amorphous SiO2 with 4.1 OH per nm², band of the bend of OH bonded to Si (mixed with the Si-O stretch of OH bonded to Si; motion of the slab's own bonds; one mode per cell) at the reacting site after the step O-H* + SiH2I2 → O-SiH2I* + HI, 1.5 nm² cell; DFT (PBEsol) (remark: such values missed their lab check in r2SCAN+rVV10; one small patch, and a learned potential made the glass; the product may have lower forms); vibrational frequency in the harmonic approximation: 944 cm-1